DFT results

Calculations on Cl1 In1 (001) in Cmcm, orthorhombic (20.3 Å film) with PET-OMAD-S (machine-learned potential) yield a surface energy of 0.2 J m-2.
Calculations on C1 S1 Zr1 (010) in C2/m, monoclinic (3.6 Å film) with DFT-PBE yield a surface energy of 0.1 J m-2.
Calculations on B1 Co2 (101) in I4/mcm, tetragonal (6.4 Å film) with DFT-PBE (remark: doubtful: it includes the strain energy of another functional's geometry) yield a surface energy of 2.9 J m-2.
With DFT-PBE, we obtain for Co1 Pd1 Si2 (100) in P2₁, monoclinic (4.6 Å film) a surface energy of 0.9 J m-2.
With PET-OMat-S (machine-learned potential), we obtain for hexagonal WN (11-20) in P-6m2, hexagonal (4.3 Å film) a surface energy of 2.0 J m-2.
Calculations on In2 N1 P1 (11-20) in P3m1, trigonal (3.9 Å film) with LAK (remark: doubtful: it includes the strain energy of another functional's geometry) yield a surface energy of 0.5 J m-2.
Calculations on B19 WIr (001) (4.9 Å film) with DFT-PBEsol (remark: doubtful: it includes the strain energy of another functional's geometry) yield a surface energy of 2.8 J m-2.
With MACE-MPA-0+D3(BJ) (machine-learned potential), we obtain for N2 O1 Ti2 (010) in Cmc2₁, orthorhombic (12.0 Å film) a surface energy of 1.5 J m-2.